Computed values

| formula | symmetry | system | method | remark | isotropic ⁶⁹Ga hyperfine coupling a [MHz] | axial ⁶⁹Ga hyperfine coupling b (A∥ = a + 2b) [MHz] |
|---|---|---|---|---|---|---|
| wurtzite GaN | P63mc | Li on Ga's site next to Mn on Ga's site, charge 0, spin 1, about Cs symmetry, nucleus: Ga with 4 N at 1.92 to 2.00 Å, 3.18 Å from the atom with the most spin, mean of 2 alike | PBEsol on HSE06 geometries | the isotropic part lacks core polarization | 33.5 | 3.02 |